Simulation summary

Calculations on a titanium interstitial defect (Ti<sub>i</sub>) in diamond cubic Si (charge 0, spin 1, about C3v symmetry, nucleus: Ti with 10 Si at 2.43 to 2.78 Å, part of the defect and with the most spin) with r²SCAN on HSE06 geometries (remark: transition-metal guests' couplings missed their lab check; the ground state is unsure; the orbital term is left out, and may be large; in a test radical the isotropic part was over 25% off the all-electron value) yield an axial ⁴⁷Ti hyperfine coupling b (A∥ = a + 2b) of 1.68 MHz.